First-principles data

thallium calcium manganese chloride (TlCaMnCl5) (space group C2/c)
functional: HSE06 hybrid DFT
theoretical band-gap energy: 5.39 eV

copper nickel rhodium sulfide (CuNiRhS4) (space group Imma)
functional: r2SCAN meta-GGA
theoretical band-gap energy: 0.00 eV

Mn2Co2Pd2GaAl (space group P-4m2)
functional: r2SCAN meta-GGA
elastic constant C11: 286 GPa
elastic constant C12: 61.3 GPa
elastic constant C13: 130 GPa
elastic constant C33: 218 GPa
elastic constant C44: 112 GPa
elastic constant C66: 43.3 GPa

NaCHN4·H2O (space group Pmma)
functional: r²SCAN + SOC
valence-band spin-splitting energy: 0.00 meV
valence-band linear Rashba/Dresselhaus spin-splitting coefficient: 0.00 eV Å
spin splitting Δ_CB: 0.00 meV
k-linear conduction-band spin-splitting coefficient: 0.00 eV Å

BaAu2ZnSn intermetallic (space group I-4m2)
functional: r2SCAN meta-GGA
N(E_F): 0.42 per eV per atom

K2Zn2BiSb (space group P-6m2)
functional: HSE06 hybrid DFT
theoretical E_g (direct): 0.40 eV
theoretical energy gap including spin-orbit interaction: 0.11 eV
theoretical smallest same-k valence-to-conduction gap with SOC: 0.11 eV

YCo2BC (space group Cmcm)
functional: r2SCAN meta-GGA
atomic volume: 11.4 Å³ per atom

YPuO2Te (space group I4mm)
functional: HSE06 hybrid DFT
theoretical band-gap energy: 1.91 eV

C9H21ClF3N3Si (space group R3c)
functional: r²SCAN+rVV10
distance between the nearest hydrogen and carbon atoms: 1.09 Å
distance between the nearest nitrogen and carbon atoms: 1.49 Å
distance between the nearest silicon and fluorine atoms: 1.65 Å
distance between the nearest hydrogen and chlorine atoms: 2.63 Å

SrPd(IO3)4 (space group P1)
functional: r2SCAN meta-GGA
mean Bader basin volume V_Bader of Sr: 17.5 Å³
mean Bader basin volume V_Bader of Pd: 18.3 Å³
mean Bader basin volume V_Bader of I: 16.7 Å³
mean Bader basin volume V_Bader of O: 15.6 Å³

VFe14Al (space group Cmmm)
functional: r2SCAN meta-GGA
ρλ figure of merit along the worst transport axis: 15.4 ×10⁻¹⁶ Ω m²
spin polarization of the current: 56 %

SrIn6 intermetallic (space group P4/nbm)
functional: r2SCAN meta-GGA
CIELAB lightness L*: 87
CIE 1976 a* coordinate: -1
CIELAB b*: -1
metric chroma C*_ab: 2

ScZr6In intermetallic (space group P4/mmm)
functional: r2SCAN meta-GGA
elastic constant C11: 125 GPa
elastic constant C12: 74.9 GPa
elastic constant C13: 69.5 GPa
elastic constant C33: 133 GPa
elastic constant C44: 56.7 GPa
elastic constant C66: 60.0 GPa

Cs2SnTeSe2 (space group C2/m)
functional: r²SCAN+rVV10
theoretical smallest same-k valence-to-conduction gap with SOC: 1.94 eV

Ru2Rh (space group C2/m)
functional: r2SCAN meta-GGA
elastic constant C46: 18.7 GPa

PaSc3Tc3 intermetallic (space group R3m)
functional: r2SCAN meta-GGA
N(E_F): 0.87 per eV per atom

titanium tantalum phosphide (TiTa2P) (space group Cmcm)
functional: r2SCAN meta-GGA
N(E_F): 0.48 per eV per atom

Na2TeO3 (space group P21/c)
functional: r2SCAN meta-GGA
elastic constant C44: 23.0 GPa
elastic constant C55: 29.7 GPa
elastic constant C66: 30.4 GPa
elastic constant C15: -8.5 GPa
elastic constant C25: 2.2 GPa
elastic constant C35: -5.7 GPa

Sc2Pd3Zn2 intermetallic (space group C2/m)
functional: r2SCAN meta-GGA
450 nm reflectance: 38 %
550 nm reflectance: 47 %
633 nm reflectance: 58 %
650 nm reflectance: 59 %

Au5Zn3In intermetallic (space group P63/mcm)
functional: r2SCAN meta-GGA
450 nm reflectance: 71 %
550 nm reflectance: 76 %
633 nm reflectance: 77 %
650 nm reflectance: 77 %

tantalum vanadium tungsten sulfide (TaVW2S8) (space group Pmm2)
functional: r²SCAN+rVV10
compression modulus: 57 GPa

ordered Sn0.5Ge0.5Se (space group Pmc21)
functional: GW (G0W0 from r²SCAN)
theoretical band-gap energy: 1.30 eV

CaMg4Sn2 intermetallic (space group P42/mnm)
functional: r2SCAN meta-GGA
average Bader charge of Ca: 1.41 e
average Bader charge of Mg: 1.14 e
average Bader charge of Sn: -2.99 e

titanium rhodium arsenide (TiRhAs) (space group P-62m)
functional: r2SCAN meta-GGA
Ti 3d projected DOS at the Fermi level (states/eV per Ti atom): 0.73
Rh 4d projected DOS at the Fermi level (states/eV per Rh atom): 0.42
As 4s projected DOS at the Fermi level (states/eV per As atom): 0.009
As 4p projected DOS at the Fermi level (states/eV per As atom): 0.11